DFT results

| compound | space group | system | method | remark | result |
|---|---|---|---|---|---|
| Q³ α-cristobalite SiO2(101) surface (4.9 SiOH nm⁻²) | - | band of the O-H stretch of OH bonded to Si (one mode per cell) at the reacting site after the step O-H* + Mo(NtBu)2(NMe2)2 → O-Mo(NtBu)2(NMe2)* + HNMe2, lateral cell size 1.6 nm² | rev-vdW-DF2 | such values missed their lab check in r2SCAN+rVV10; the product may have lower forms | harmonic frequency 3627 1/cm |
| monoclinic ZrO2 | - | point defect N_O, charge +4, at a 3-fold site of O, C1 symmetry, local vibrational mode: the 2nd highest of 2, an asymmetric O-N-O stretch | RPBE at r2SCAN's lattice | its lab check passed, but had no case like this | harmonic vibrational frequency 908 1/cm |
| gaseous NbFCl | - | name: chlorofluoroniobium | ωB97X-D3(BJ) | - | mode 1 harmonic frequency (3 modes sorted low to high) 68 1/cm; mode 2 harmonic frequency (3 modes sorted low to high) 401 1/cm; mode 3 harmonic frequency (3 modes sorted low to high) 656 1/cm |
| monoclinic HfO2 | P2_1/c, no. 14 | H_i-C_O pair, charge +1, at a 3-fold site of O, C1 symmetry, local vibrational mode: the 2nd highest of 3, a bend or wag of H across its bond to C | r2SCAN | - | harmonic vibrational frequency 1371 1/cm; wavenumber ν̃ in the harmonic approximation for ²H on the defect's H site 1021 1/cm; harmonic frequency with ¹³C substituted for ¹²C at the defect C atom 1368 1/cm; ω_harm (¹⁶O→¹⁸O, one O at 1.53 Å from defect C) 1367 1/cm |
| otherwise H-terminated Si(110) | - | band of the bend of SiH bonded to three Si (8 modes per cell) at the reacting site after the step SiHCl3(g) → SiCl3* + H* (at two bonded surface atoms (bare Si and bare Si)), lateral cell size 1.3 nm² | rev-vdW-DF2 | the product may have lower forms | intensity-weighted centroid of the harmonic frequencies 611 1/cm |
| gaseous CrO2F | - | name: fluorodioxochromium | ωB97X-D3(BJ) | - | mode 1 harmonic frequency (6 modes sorted low to high) 66 1/cm; mode 2 harmonic frequency (6 modes sorted low to high) 244 1/cm; mode 3 harmonic frequency (6 modes sorted low to high) 377 1/cm; mode 4 harmonic frequency (6 modes sorted low to high) 744 1/cm; mode 5 harmonic frequency (6 modes sorted low to high) 1092 1/cm; mode 6 harmonic frequency (6 modes sorted low to high) 1108 1/cm |
| α-Al2O3 | R-3c, no. 167 | H_i-Cl_O pair, charge +2, C1 symmetry, local vibrational mode: the highest of 3, mainly a stretch of O-H | r2SCAN | rough, as the stretch pulls hard on its neighbours | harmonic vibrational frequency 3308 1/cm; wavenumber ν̃ in the harmonic approximation for ²H on the defect's H site 2409 1/cm; ω_harm (¹⁶O→¹⁸O, one O at 0.99 Å from defect H) 3298 1/cm |
| zinc-blende SiGe | F-43m | interstitial H next to interstitial O, an ordered alloy, charge -1, Cs symmetry, local vibrational mode: the 5th highest of 8, mainly a stretch of Ge-O | r2SCAN | - | harmonic vibrational frequency 564 1/cm; ¹⁸O-labelled mode wavenumber in the harmonic approximation (label replacing the ¹⁶O of the defect) 544 1/cm |
| hydroxylated MgO(111), with 13.1 bridging OH per nm² | - | band of the bend of OH bonded to Hf and three Mg (the lower in wavenumber of 2 such; one mode per cell) at the reacting site after the step O-H* + HfCl4 → O-HfCl3* + HCl, lateral cell size 0.9 nm² | r2SCAN+rVV10 | such values missed their lab check in r2SCAN+rVV10; the product may have lower forms | harmonic frequency 860 1/cm; vibrational wavenumber in the harmonic approximation with hydrogen exchanged for deuterium 627 1/cm |
| c-In2O3 | - | H_i-N_O pair, charge 0, C1 symmetry, local vibrational mode: the highest of 4, mainly a stretch of N-H | RPBE at r2SCAN's lattice | - | harmonic vibrational frequency 3260 1/cm |
| wurtzite ZnO | P63mc | vacancy of Zn next to interstitial H, charge -1, Cs symmetry, local vibrational mode: the highest of 5 found about its light atoms, mainly a stretch of O-H | r2SCAN | further local modes may be missing | harmonic vibrational frequency 3481 1/cm; wavenumber ν̃ in the harmonic approximation for ²H on the defect's H site 2535 1/cm; ω_harm (¹⁶O→¹⁸O, one O at 0.98 Å from defect H) 3470 1/cm |
| 4H-SiC(0001) with 1 ML of OH atop the surface Si atoms | - | band of the antisymmetric Si-O stretch of O bonded to two Si (one mode per cell) at the reacting site after the step O-H* + SiMe3(NMe2) → O-SiMe3* + HNMe2, lateral cell size 1.0 nm² | r2SCAN+rVV10 | an idealized termination; the product may have lower forms | harmonic frequency 1053 1/cm; vibrational wavenumber in the harmonic approximation with hydrogen exchanged for deuterium 1054 1/cm |